HfZrNb2Sn2 (space group I4mm), Al substituting for Sn (next to 4 Hf, 4 Nb and 1 Zr), 1 in 10
functional: r2SCAN
unit cell dimension a: 4.029 Å
cell length c: 15.43 Å
average distance from the dopant site to its 9 nearest neighbors: 2.828 Å
change in average atomic volume: -0.917 %

Cu6In2SnSb (space group Pmm2)
functional: PBEsol
volume: 16.8 A^3/atom

TiCu₂Rb₂S₄ (space group P4₂/mcm), mercury substitutional on copper, 1 in 8
functional: r2SCAN+rVV10
ΔE_sub: 2.13 eV

Sn₃TiS₈ (space group C2/m), indium substitutional on tin (site 1 of 2), 1 in 6
functional: HSE06
calculated maximum bandgap in the neighbourhood of the Fermi energy: 0.899 eV
calculated energy of the lowest unoccupied state relative to the highest occupied state: 0.000 eV

CaAl₂O₄ (monocalcium aluminate) (space group P2₁/m), (010) surface, 5.7 Å film
functional: r2SCAN
calculated min. direct gap: 4.381 eV

TiPt4 (space group Imma), (001) surface, 14.0 Å film
functional: PBEsol
DOS near EF (about ±0.2 eV): 0.892 states/eV per atom

Cd2HgTe3 (space group C2), V substituting for Cd, 12.5% V
functional: PBEsol
calculated energy of the lowest unoccupied state relative to the highest occupied state: 0.073 eV

Cu₅AgPt₄ (101) surface (space group P4/mmm), 8.1 Å film
functional: LDA
workfunction: 4.98 eV

AlIn₃As₂Sb₂ (space group P1), neutral antimony vacancy defect (next to 1 Al and 3 In), 32-atom cell
functional: r2SCAN
calculated energy of the lowest unoccupied state relative to the highest occupied state: 0.107 eV

Al₄CoRh₂Ir (112̄0) surface (space group R3̄m), 10.4 Å film
functional: HSE06
DOS near EF (about ±0.2 eV): 0.334 states/eV per atom

VTi₄O₈ (space group C2/m), neutral titanium vacancy defect (site 3 of 3), 26-atom cell, from the pure elements
functional: r2SCAN
E_form: 3.70 eV

ZnSiO₃ (zinc metasilicate) (space group Ibam), tin substitutional on zinc, 1 in 8
functional: HSE06
remark: doubtful: it includes the strain energy of another functional's geometry
ΔE_sub: 2.11 eV

Zr₃HfSb₂P₂ (112̄0) surface (space group P3m1), 5.7 Å film
functional: AM05
workfunction: 3.81 eV

NbScC₂ (space group P6₃/mmc)
functional: rVV10
DOS near EF (about ±0.4 eV): 0.271 states/eV per atom

Ga₅AgMg₄ (110) surface (space group P4/mmm), 8.5 Å film
functional: HSE06
remark: doubtful: it includes the strain energy of another functional's geometry
surface energy σ: 0.71 J m-2

CdLiRbS₂ (space group I4̄m2)
functional: HSE06
calculated maximum bandgap in the neighbourhood of the Fermi energy: 3.052 eV
calculated energy of the lowest unoccupied state relative to the highest occupied state: 3.052 eV

InBiCu₂Se₄ (space group I4̄2m), titanium substitutional on bismuth, 1 in 4
functional: PBEsol
remark: doubtful
ΔE_sub: -1.61 eV

Ga7AlN5P3 (space group P3m1), As substituting for N (site 5 of 5), 1 in 15
functional: r2SCAN+D3(BJ)
DOS near EF (about ±0.4 eV): 0.037 states/eV per atom

FeZrSb (101̄0) surface (space group P6₃mc), 11.2 Å film
functional: HISS
DOS near EF (about ±0.2 eV): 0.362 states/eV per atom
near-EF spin polarization: -37.54 %
max. atomic spin moment ms: 3.046 μB

Ag₃Ba₅ (space group Fmmm), neutral helium interstitial, 32-atom cell, Ba-rich
functional: r2SCAN+D4
E_form: 0.68 eV

ScYN₂ (space group P3̄m1), carbon substitutional on nitrogen (next to 6 Y), 1 in 24
functional: r2SCAN
ΔE_sub: 4.23 eV

Ir₆Sc₂B (space group Fm3̄m)
functional: r2SCAN
volume: 14.3 A^3/atom

In2Te3, Al substituting for In (site 1 of 2) in a sheet, 1 in 14
functional: r2SCAN
electron affinity (EA): 3.83 eV

Sn₆Au₂NiPd (space group P2₁/c)
functional: r2SCAN
formation energy: -0.14 eV per atom

Ni₂LiSi (space group Fm3̄m), gallium substitutional on silicon, 1 in 8
functional: PBEsol+DMFT
largest paramagnetic-state d-shell local moment at long times: 0.083 μB
largest unscreened (instantaneous) d-shell local moment: 0.956 μB

W₄Ta₅ (110) surface (space group I4/mmm), 6.8 Å film
functional: HSE06
workfunction: 4.95 eV

Sc₄Sr₃O₉ (space group R3), lanthanum substitutional on scandium (site 2 of 4), 1 in 8
functional: r2SCAN+rVV10
remark: doubtful: it includes the strain energy of another functional's geometry
ΔE_sub: 1.10 eV

Pd₂Ca₃As₄ (001) surface (space group C2/m), 16.1 Å film
functional: HSE06
workfunction: 4.37 eV

TaWSi4 (space group C2/m), neutral Ta vacancy, 36-atom cell, from the pure elements
functional: PET-OMat-S (machine-learned potential)
E_form: 4.36 eV

PbSn₃Ti₁₂ (space group Imm2)
functional: SOGGA11
remark: doubtful: it includes the strain energy of another functional's geometry
E_mix (ref. Ti₃Sn and Ti₃Pb, both Cmcm): -0.017 meV per atom

NiSbTe (001) surface (space group P2₁3), 12.5 Å film
functional: N12
remark: doubtful: it includes the strain energy of another functional's geometry
surface energy σ: 0.51 J m-2

famatinite-type Cu₃AsSe₄, sodium substitutional on copper (site 2 of 2), 1 in 15
functional: PET-OMat-S (machine-learned potential)
ΔE_sub: -0.77 eV